{"compound": "lonsdaleite-type elemental tin", "method": "GFN1-xTB (tight binding)", "modulus of rigidity (Hill average) [GPa]": 20.65, "E_Hill [GPa]": 55.35, "C11 [GPa]": 87.95, "C12 [GPa]": 46.53, "C13 [GPa]": 39.13, "C33 [GPa]": 94.41, "measured": "Sn (body-centred tetragonal, I41/amd): Young's modulus = 55 GPa; Sn (tetragonal, I41/amd): shear modulus = 18.4 GPa"}
{"compound": "LuCr2AlO6", "space_group": "No. 146", "system": "on the lattice of ScCr2AlO6", "method": "HSEsol", "modulus of rigidity (Hill average) [GPa]": 114.7, "E_Hill [GPa]": 301.0, "C11 [GPa]": 434.0, "C12 [GPa]": 228.3, "C13 [GPa]": 187.6, "C33 [GPa]": 355.7}
{"compound": "LiVRuSi", "space_group": "No. 216", "method": "SG4", "modulus of rigidity (Hill average) [GPa]": 102.5, "E_Hill [GPa]": 261.5, "C11 [GPa]": 276.3, "C12 [GPa]": 153.4, "C44 [GPa]": 144.4, "Poisson's ratio νH in the Hill approximation": 0.276}
{"compound": "FrRb2Ag3Sb2", "space_group": "No. 166", "method": "BEEF-vdW", "modulus of rigidity (Hill average) [GPa]": 7.86, "E_Hill [GPa]": 20.11, "C11 [GPa]": 24.92, "C12 [GPa]": 8.22, "C13 [GPa]": 11.02}
{"compound": "CdZnSnO4", "space_group": "No. 51", "method": "MACE-MPA-0 (machine-learned potential)", "modulus of rigidity (Hill average) [GPa]": 45.71, "E_Hill [GPa]": 122.6, "Poisson's ratio νH in the Hill approximation": 0.341, "longitudinal sound speed in the polycrystalline material [km/s]": 5.442, "speed of sound (shear waves, polycrystal) [km/s]": 2.675, "elastic Debye temperature θD [K]": 376.6}
{"compound": "MgNi8", "space_group": "No. 139", "method": "MACE-MPA-0 (machine-learned potential)", "modulus of rigidity (Hill average) [GPa]": 74.39, "E_Hill [GPa]": 193.3, "C11 [GPa]": 279.7, "C12 [GPa]": 66.32, "C13 [GPa]": 130.9, "C33 [GPa]": 227.2}
{"compound": "Th4N2Sb2SO", "space_group": "C222", "method": "MACE-MPA-0 (machine-learned potential)", "modulus of rigidity (Hill average) [GPa]": 33.96, "E_Hill [GPa]": 89.44, "Poisson's ratio νH in the Hill approximation": 0.317, "longitudinal sound speed in the polycrystalline material [km/s]": 3.709, "speed of sound (shear waves, polycrystal) [km/s]": 1.920, "elastic Debye temperature θD [K]": 226.7}
{"compound": "NaAgTlAlS4", "space_group": "No. 82", "method": "PET-OMat-S (machine-learned potential)", "modulus of rigidity (Hill average) [GPa]": 11.52, "E_Hill [GPa]": 31.74, "C11 [GPa]": 54.51, "C12 [GPa]": 34.26, "C13 [GPa]": 39.83, "C33 [GPa]": 50.80}
{"compound": "In5AlSb3As3", "space_group": "No. 156", "method": "DFT (PBEsol)", "modulus of rigidity (Hill average) [GPa]": 23.60, "E_Hill [GPa]": 61.19, "C11 [GPa]": 85.46, "C12 [GPa]": 35.31, "C13 [GPa]": 28.92, "C33 [GPa]": 93.73}
{"compound": "SiAl2C", "space_group": "No. 166", "method": "MACE-MPA-0 (machine-learned potential)", "modulus of rigidity (Hill average) [GPa]": 35.05, "E_Hill [GPa]": 95.42, "C11 [GPa]": 204.7, "C12 [GPa]": 66.82, "C13 [GPa]": 45.16, "C33 [GPa]": 317.8}
{"compound": "Na2SnI4", "space_group": "No. 65", "method": "WC", "modulus of rigidity (Hill average) [GPa]": 6.60, "E_Hill [GPa]": 16.52, "Poisson's ratio νH in the Hill approximation": 0.252, "longitudinal sound speed in the polycrystalline material [km/s]": 2.162, "speed of sound (shear waves, polycrystal) [km/s]": 1.245}
{"compound": "InAlPAs", "space_group": "P3m1", "method": "PET-MAD-S 1.6+D3(BJ) (machine-learned potential)", "modulus of rigidity (Hill average) [GPa]": 33.14, "E_Hill [GPa]": 85.59, "C11 [GPa]": 114.6, "C12 [GPa]": 51.10, "C13 [GPa]": 35.08, "C33 [GPa]": 144.1}
{"compound": "NbPtPb", "space_group": "No. 189", "method": "PET-OMAD-S (machine-learned potential)", "modulus of rigidity (Hill average) [GPa]": 25.94, "E_Hill [GPa]": 73.70, "C11 [GPa]": 206.2, "C12 [GPa]": 160.0, "C13 [GPa]": 135.4, "C33 [GPa]": 156.3}
{"compound": "Hg2SnGeSb3P", "space_group": "No. 1", "method": "PET-MAD-S 1.6 (machine-learned potential)", "modulus of rigidity (Hill average) [GPa]": 19.39, "E_Hill [GPa]": 51.20, "Poisson's ratio νH in the Hill approximation": 0.320, "longitudinal sound speed in the polycrystalline material [km/s]": 3.310, "speed of sound (shear waves, polycrystal) [km/s]": 1.702, "elastic Debye temperature θD [K]": 181.3}
{"compound": "lanthanum vanadium trioxide", "space_group": "No. 74", "method": "PET-OMat-S (machine-learned potential)", "modulus of rigidity (Hill average) [GPa]": 42.48, "E_Hill [GPa]": 117.5, "Poisson's ratio νH in the Hill approximation": 0.383, "longitudinal sound speed in the polycrystalline material [km/s]": 5.979, "speed of sound (shear waves, polycrystal) [km/s]": 2.601, "elastic Debye temperature θD [K]": 376.1, "measured": "LaVO3 (Pnma): Debye temperature = 235 K"}
{"compound": "PdAu5Cu4", "space_group": "No. 65", "method": "PET-OMat-S (machine-learned potential)", "modulus of rigidity (Hill average) [GPa]": 31.92, "E_Hill [GPa]": 89.04, "Poisson's ratio νH in the Hill approximation": 0.395, "longitudinal sound speed in the polycrystalline material [km/s]": 3.537, "speed of sound (shear waves, polycrystal) [km/s]": 1.475, "elastic Debye temperature θD [K]": 200.4}
{"compound": "Au5AsS4", "space_group": "P-1", "method": "PET-OMat-S (machine-learned potential)", "remark": "doubtful: it relaxed to a cell whose proportions differ from the given one's by over 8%", "modulus of rigidity (Hill average) [GPa]": 13.47, "E_Hill [GPa]": 36.20, "Poisson's ratio νH in the Hill approximation": 0.344, "longitudinal sound speed in the polycrystalline material [km/s]": 2.475, "speed of sound (shear waves, polycrystal) [km/s]": 1.208, "elastic Debye temperature θD [K]": 145.6}
{"compound": "Be3CdCu3S7", "space_group": "No. 160", "method": "PET-OMAD-S (machine-learned potential)", "modulus of rigidity (Hill average) [GPa]": 26.96, "E_Hill [GPa]": 73.04, "C11 [GPa]": 116.3, "C12 [GPa]": 57.35, "C13 [GPa]": 65.06, "C33 [GPa]": 154.2}
{"compound": "MgLa2Li3Al4", "space_group": "No. 115", "system": "on the lattice of MgLa2Zn3Al4", "method": "PET-OMAD-S (machine-learned potential)", "modulus of rigidity (Hill average) [GPa]": 10.87, "E_Hill [GPa]": 30.55, "C11 [GPa]": 60.75, "C12 [GPa]": 48.17, "C13 [GPa]": 56.62, "C33 [GPa]": 60.62}
{"compound": "CoCu2Al4", "space_group": "R-3m", "method": "SevenNet-0 (machine-learned potential)", "modulus of rigidity (Hill average) [GPa]": 37.15, "E_Hill [GPa]": 101.0, "C11 [GPa]": 151.8, "C12 [GPa]": 91.72, "C13 [GPa]": 95.76, "C33 [GPa]": 232.7}
{"compound": "RbYbSe2", "space_group": "No. 194", "method": "DFT (PBEsol)", "remark": "4f levels left out", "modulus of rigidity (Hill average) [GPa]": 25.19, "E_Hill [GPa]": 62.69, "C11 [GPa]": 74.80, "C12 [GPa]": 25.28, "C13 [GPa]": 23.17}
{"compound": "TiMo6Cr", "space_group": "Cmmm", "method": "SevenNet-0 (machine-learned potential)", "modulus of rigidity (Hill average) [GPa]": 28.20, "E_Hill [GPa]": 81.19, "Poisson's ratio νH in the Hill approximation": 0.440, "longitudinal sound speed in the polycrystalline material [km/s]": 5.373, "speed of sound (shear waves, polycrystal) [km/s]": 1.763, "elastic Debye temperature θD [K]": 239.8}
{"compound": "MgPd6Ga", "space_group": "No. 123", "method": "PET-OMAD-S (machine-learned potential)", "modulus of rigidity (Hill average) [GPa]": 36.96, "E_Hill [GPa]": 102.7, "C11 [GPa]": 170.4, "C12 [GPa]": 139.2, "C13 [GPa]": 148.2, "C33 [GPa]": 174.3}
{"compound": "Hf2V3Os", "space_group": "R-3m", "method": "MACE-MPA-0 (machine-learned potential)", "modulus of rigidity (Hill average) [GPa]": 56.83, "E_Hill [GPa]": 153.7, "C11 [GPa]": 240.0, "C12 [GPa]": 133.8, "C13 [GPa]": 134.1, "C33 [GPa]": 275.3}